Calculated properties

| formula | space group | theory | reflectance (450 nm) [%] | reflectance (550 nm) [%] | reflectance (633 nm) [%] | reflectance (650 nm) [%] |
|---|---|---|---|---|---|---|
| orthorhombic Al4 Ca2 Sr1 | Immm, #71 | r2SCAN | 49 | 57 | 64 | 63 |
| orthorhombic Ca1 Cu1 Si3 Sr1 | Fmmm, #69 | r2SCAN | 43 | 40 | 40 | 40 |
| Ca2Au6Zn9 | P6/mmm | r2SCAN | 66 | 70 | 77 | 77 |
| orthorhombic Cu1 Ga1 Mg1 Ru1 | Pmmm, #47 | r2SCAN | 40 | 39 | 48 | 50 |
| monoclinic ordered Ag2In0.5Ga0.5 | C2/m, #12 | r2SCAN | 71 | 71 | 70 | 70 |
| Li2LaTa2O7 | I4/mmm | r2SCAN | 7 | 7 | 13 | 19 |
| tetragonal Ca2 N1 Sn1 Sr1 | P4/mmm, #123 | r2SCAN+rVV10 | 26 | 18 | 14 | 18 |
| rhombohedral Al3 Zn5 | R-3m, #166 | r2SCAN | 82 | 74 | 80 | 82 |
| Ca6Pd5In | Immm | r2SCAN | 51 | 67 | 72 | 73 |
| monoclinic Hf1 Li3 S6 Sc2 | C2/m, #12 | r2SCAN | 24 | 19 | 16 | 15 |
| cubic Ca1 Pd3 S4 | Pm-3n, #223 | r2SCAN | 41 | 40 | 46 | 45 |
| CaEuCu2Sb2 | P-3m1 | r2SCAN | 50 | 53 | 48 | 47 |
| monoclinic Au1 Ca2 Ge2 | C2/m, #12 | r2SCAN | 49 | 44 | 43 | 43 |
| monoclinic Au6 Cu1 Sn1 Sr2 | C2/m, #12 | r2SCAN | 57 | 62 | 64 | 65 |
| monoclinic Ga3 Pt1 Y2 | Cm, #8 | r2SCAN | 44 | 50 | 56 | 56 |
| cubic Au2 Cu1 Mn1 | Fm-3m, #225 | r2SCAN | 57 | 59 | 65 | 67 |
| hexagonal Os1 P1 Zr1 | P-62m, #189 | r2SCAN | 51 | 50 | 49 | 49 |
| triclinic Nb2 Pd1 Ta7 | P-1, #2 | r2SCAN | 51 | 57 | 64 | 65 |
| SrRh6Ge4 | P-6m2 | r2SCAN | 50 | 53 | 56 | 55 |
| RhInGa3 | P1 | r2SCAN | 58 | 60 | 62 | 62 |
| tetragonal Ru2 Sn1 Ti1 | P4/mmm, #123 | r2SCAN | 54 | 54 | 51 | 51 |
| ScZrPt2 | Cmcm | r2SCAN | 38 | 51 | 54 | 55 |
| monoclinic Cr1 V3 W1 | C2/m, #12 | r2SCAN | 55 | 57 | 58 | 58 |
| orthorhombic B1 Pt3 | Imm2, #44 | r2SCAN | 50 | 58 | 63 | 64 |